Calculated properties

compound	symmetry	system	functional	remark	result
RhNi2Al3	P-3m1	-	HSE06	-	formation energy -0.88 eV per atom
NiCuIn₄	P4/mmm	-	rMS-RPBEl	-	density of states within about 0.2 eV of the Fermi level 0.352 states/eV per atom
Ba₄As₂HBr	R3̄m	+1.5% biaxial strain parallel to (0001)	HSE06	-	lowest optical phonon at the zone centre (negative if imaginary) 29.79 cm⁻¹
CH₄	I4̄3m	at 2 GPa	r²SCAN+D4	doubtful: the pseudopotential, basis or grid may have caused an error	volume 7.2 Å³ per atom
BaSi₂	P6/mmm	-0.5% [112̄0] uniaxial strain	AM05	-	density of states within about 0.2 eV of the Fermi level 0.582 states/eV per atom; mean Fermi velocity 5.528 10⁵ m/s; energy relative to the unstrained cell 0.058 meV/atom; uniaxial stress, positive in tension -0.216 GPa
In₅N₄P	R3m	-2.25% [0001] uniaxial strain	r²SCAN+D4	-	volume 17.0 Å³ per atom
Ba2LuAsO6	Fm-3m	-	MACE-MPA-0 (machine-learned potential)	-	formation energy -2.76 eV per atom
ordered Ba₀.₅Sr₀.₅InO₃	Fm3̄m	-	LDA	-	density of states within about 0.4 eV of the Fermi level 0.758 states/eV per atom; shear modulus (Hill average) 56.59 GPa; Young's modulus (Hill average) 147.7 GPa; highest zone-centre vibration of the computed cell 702.2 cm⁻¹; Poisson's ratio (Hill average) 0.305; longitudinal speed of sound in a polycrystal 5.554 km/s